Computed values

Within r2SCAN+rVV10, Cl2 adsorbed on amorphous Al2O3 with 7.2 F per nm² (coverage 0.90 per nm², intact) (remark: one small patch, and a learned potential made the glass; the surface is metastable, as it has a lower form) is found to have a shortest Cl(adsorbate)-Al(surface) bond length of 2.62 Å and a largest change in Cl–Cl bond distance upon adsorption of 0.016 Å.
Within rev-vdW-DF2, AlH(CH3)2Cl on Al/Cu-terminated η2-CuAl(001) (axis setting b < c < a) is found to have a shortest adsorbate-to-substrate Cl–Al bond distance of 2.36 Å, a shortest adsorbate-to-substrate H–Al bond distance of 1.70 Å, an Al-C bond length of the adsorbed species of 1.96 Å, an Al-Cl bond length of the adsorbed species of 2.33 Å and an Al-H bond length of the adsorbed species of 1.70 Å.